Calculated properties

Q: What does AM05 give for Ag3Pd in No. 221?
A: The theoretical band gap is 0.00 eV.

Q: What does LDA give for InSbSeTe2 in R3m?
A: The cell volume per atom is 28.7 Å³/atom.